DFT results

A Si atom (in C3H9NSi; bonded to N and C, and to O of the surface) of the adsorbed product of the step O-SiMe2(NMe2)* + H → O-SiMe(NMe2)* + CH4 (earlier: SiMe2(NMe2)2 binds at O-H and loses NMe2 as HNMe2) on α-cristobalite SiO2(101) with 4.9 single silanols per nm² (coverage 0.61 per nm²) was studied in r2SCAN ΔSCF on r2SCAN+rVV10 geometries (remark: its lab check passed, but had no case like this; the product may have lower forms), where its core-level Si 2p3/2 binding energy (from the vacuum level of the adsorbate-free surface, calibrated to one measured line) equals 107.01 eV, its core-level Si 2p3/2 binding-energy shift (relative to the substrate's own line) equals -1.63 eV, its initial-state part of the Si 2p3/2 shift (relative to the substrate's own line) equals -1.11 eV and its final-state (screening) part of the Si 2p3/2 shift (relative to the substrate's own line) equals -0.52 eV.

Within HSE06 ΔSCF on r2SCAN+rVV10 geometries, a surface Si atom (bonded to 3 Si, and to Si of the adsorbate; 0.4 Å below the adsorbate-free surface's top heavy atom) beside intact adsorbed SiH2(NMe2)2 on bare Si(100) p(2×2) surface with tilted dimers (adsorption density 0.85 nm⁻²) (remark: its lab check passed, but had no case like this; partly dissociated, with a bond stretched by over 18%) is found to have a core-level Si 2p3/2 binding energy (from the vacuum level of the adsorbate-free surface, calibrated to one measured line) of 104.26 eV and a core-level Si 2p3/2 binding-energy shift (relative to the substrate's own line) of -0.04 eV.

Within r2SCAN ΔSCF on r2SCAN+rVV10 geometries, a Si atom (in H2ISi; bonded to 2 H and I, and to 3 Cu of the surface) of reacted SiH2I2 (split into H2ISi (on Cu) and I (on Cu)) on bare Cu(111) (coverage 1.14 per nm²) (remark: its lab check passed, but had no case like this; other products may be lower) is found to have a core-level Si 2p3/2 binding energy (from the Fermi level, calibrated to one measured line) of 99.89 eV.

A surface Si atom (bonded to H, 4 Ni and Si; 0.1 Å above the adsorbate-free surface's top heavy atom) beside reacted HBr (split into Br (on Si) and H (on Si)) on pristine (010) facet of Pnma NiSi (smallest lattice constant b) (adsorption density 0.89 nm⁻²) was studied in r2SCAN ΔSCF on r2SCAN+rVV10 geometries (remark: its lab check passed, but had no case like this; the thin slab distorts; the surface is metastable, as it has a lower form; other products may be lower), where its core-level Si 2p3/2 binding energy (from the Fermi level, calibrated to one measured line) equals 99.13 eV, its core-level Si 2p3/2 binding-energy shift (relative to the substrate's own line) equals -0.44 eV, its initial-state part of the Si 2p3/2 shift (relative to the substrate's own line) equals -0.54 eV and its final-state (screening) part of the Si 2p3/2 shift (relative to the substrate's own line) equals 0.10 eV.